Calculated properties

pyrite-type NiS2 [Pa-3], Pt substituting for Ni, 1 in 8 by PBEsol => density of electronic states g(E) within roughly 0.4 eV on either side of the Fermi level 0.696 states/eV per atom, M_tot per cell 0.003 μB, max. atomic spin moment ms 0.056 μB
LiAg2 [P-3m1], Cd at the Li position, 1 out of 9 by revTPSS => density of electronic states g(E) within roughly 0.4 eV on either side of the Fermi level 0.268 states/eV per atom
LiHg3 [P63/mmc], neutral Hg antisite on the Li site, 24-atom supercell by r2SCAN (remark: doubtful) => density of electronic states g(E) within roughly 0.4 eV on either side of the Fermi level 0.252 states/eV per atom
W3AlC2 [P63/mmc], Ga at the Al position, x_Ga = 25% by LDA => density of electronic states g(E) within roughly 0.4 eV on either side of the Fermi level 0.607 states/eV per atom
NbMoSe2Te2 [P-6m2] by PBE (remark: doubtful: the average over energy may be far from the value at the Fermi level itself, and can even change the other way) => density of electronic states g(E) within roughly 0.4 eV on either side of the Fermi level 0.501 states/eV per atom
ordered HfS1.5Se0.5 [P3m1] by PBE+D3(BJ) (remark: doubtful) => density of electronic states g(E) within roughly 0.4 eV on either side of the Fermi level 0.195 states/eV per atom
Cu2Sb-type Fe2As by PBE => density of electronic states g(E) within roughly 0.4 eV on either side of the Fermi level 0.981 states/eV per atom, spin polarization near the Fermi level -53.69 %, max. atomic spin moment ms 2.499 μB [experiment: ordered moment = 2.05 μB (for Fe, 290 K, Fe II site)]
La2H5 [I41/amd], neutral H vacancy (14-fold site), 28-atom cell by PBEsol (remark: doubtful: the average over energy may be far from the value at the Fermi level itself, and can even change the other way) => density of electronic states g(E) within roughly 0.4 eV on either side of the Fermi level 0.197 states/eV per atom
Ru5Rh2 [C2/m], Au at the Rh position, 1 out of 10 by PBEsol => density of electronic states g(E) within roughly 0.4 eV on either side of the Fermi level 1.041 states/eV per atom
Pt2Bi3Sb [R-3], Al at the Sb position, 1 out of 4 by r2SCAN => density of electronic states g(E) within roughly 0.4 eV on either side of the Fermi level 0.382 states/eV per atom
ordered In0.5Al0.5P0.5Sb0.5 [P3m1] by r2SCAN => density of electronic states g(E) within roughly 0.4 eV on either side of the Fermi level 0.074 states/eV per atom
Nb2CN [R-3m], neutral C-site vacancy, 28-atom supercell by PBEsol => density of electronic states g(E) within roughly 0.4 eV on either side of the Fermi level 0.370 states/eV per atom
Mo6IrAu [Pm-3], Li at the Au position, 1 out of 4 by r²SCAN+D3(BJ)-ATM (remark: doubtful: the average over energy may be far from the value at the Fermi level itself, and can even change the other way) => density of electronic states g(E) within roughly 0.4 eV on either side of the Fermi level 0.956 states/eV per atom
Ta2Si [I4/mcm] by PBEsol => density of electronic states g(E) within roughly 0.4 eV on either side of the Fermi level 0.600 states/eV per atom
TiNbAlC [P-3m1], N at the C position (next to 6 Nb), x_N = 25% by PBEsol => density of electronic states g(E) within roughly 0.4 eV on either side of the Fermi level 0.359 states/eV per atom
PdAs2 [Pa-3], Sb substituting for As, 1 in 16 by PBE => density of electronic states g(E) within roughly 0.4 eV on either side of the Fermi level 0.293 states/eV per atom